First-principles data

HfTaCN in P4/mmm
functional: PET-MAD-S 1.6 (machine-learned potential)
formation energy from the elements: -1.26 eV atom⁻¹

CrF6K2Li in Fm-3m
functional: PBE+U
formation energy from the elements: -3.16 eV atom⁻¹

SnV2CGe2 in I-4m2
functional: PBEsol
formation energy from the elements: 0.27 eV atom⁻¹

FeIn2 in Fmmm
functional: PBEsol
remark: doubtful: it includes the strain energy of another functional's geometry
formation energy from the elements: 0.08 eV atom⁻¹

CdO2Sn in Imma
functional: LDA
remark: doubtful: it includes the strain energy of another functional's geometry
formation energy from the elements: -1.24 eV atom⁻¹

In4GaSc3N8 in P3m1
functional: PET-OMAD-S (machine-learned potential)
formation energy from the elements: -0.72 eV atom⁻¹

V2SSeTe2 in P3m1
functional: rev-vdW-DF2
formation energy from the elements: -0.55 eV atom⁻¹

La2O6TiZn in Fm-3m
functional: PBEsol
formation energy from the elements: -3.00 eV atom⁻¹

Au4NI in I-4m2
functional: PET-MAD-S 1.6 (machine-learned potential)
formation energy from the elements: 0.56 eV atom⁻¹

Fe2LaO6Y in P4/mmm
functional: PBEsol
remark: doubtful: it includes the strain energy of another functional's geometry
formation energy from the elements: -2.40 eV atom⁻¹

AlLiLu4S8 in F-43m
functional: MACE-MPA-0 (machine-learned potential)
formation energy from the elements: -1.81 eV atom⁻¹

BN2Sc in P-6m2
functional: PET-MAD-S 1.6 (machine-learned potential)
remark: doubtful: it includes the strain energy of another functional's geometry
formation energy from the elements: 0.16 eV atom⁻¹

Se2TaTe2Zr in Cm
functional: PBE
remark: doubtful: it includes the strain energy of another functional's geometry
formation energy from the elements: -0.77 eV atom⁻¹

Fe2PtNi5 in Pmm2
functional: PET-OMat-S (machine-learned potential)
formation energy from the elements: -0.12 eV atom⁻¹

Fe2Ga9Y3 in C2/m
functional: PBE
formation energy from the elements: -0.47 eV atom⁻¹

GeSb2Se4 in I-4m2
functional: LDA
remark: doubtful: it includes the strain energy of another functional's geometry
formation energy from the elements: -0.16 eV atom⁻¹